Simulation summary

Formula; Space group; Case; Functional; Result
Pt3Cu4; R3; Ni substituting for Cu (site 1 of 2), 1 in 16; r2SCAN+rVV10; near-Fermi-level density of states (DOS, window half-width ≈ 0.4 eV) 0.701 states/eV per atom
Cu2HgSnSe2Te2; C2, monoclinic; -; DFT (LDA); near-Fermi-level density of states (DOS, window half-width ≈ 0.4 eV) 0.166 states/eV per atom
Mo3Ru2Ni; P-6m2, hexagonal; neutral vacancy on the Mo sublattice (V_{Mo}) (next to 6 Mo, 3 Ni and 3 Ru), supercell of 54 atoms; HISS; near-Fermi-level density of states (DOS, window half-width ≈ 0.4 eV) 0.621 states/eV per atom
MgV2O4; I41/amd; Fe substituting for V, 1 in 8; DFT-HSE06; "near-Fermi-level density of states (DOS, window half-width ≈ 0.4 eV) 0.000 states/eV per atom; cell spin magnetic moment 3 μ_B; maximum atom-resolved spin moment 4.154 μ_B"
HfPd6Zn5; Cmmm, orthorhombic; neutral Zn on the Pd site (Zn_{Pd}) (next to 2 Hf, 4 Pd and 6 Zn), supercell of 36 atoms; DFT-r2SCAN; near-Fermi-level density of states (DOS, window half-width ≈ 0.4 eV) 0.352 states/eV per atom
ScTe; P63/mmc, hexagonal; -; DFT-r2SCAN; near-Fermi-level density of states (DOS, window half-width ≈ 0.4 eV) 0.655 states/eV per atom
MgLa2Si2; P4/mbm; -; WC; near-Fermi-level density of states (DOS, window half-width ≈ 0.4 eV) 0.458 states/eV per atom
TiNi3Ge2; P63/mmc; Sn substituting for Ge, 1 in 12; r2SCAN+rVV10; near-Fermi-level density of states (DOS, window half-width ≈ 0.4 eV) 0.678 states/eV per atom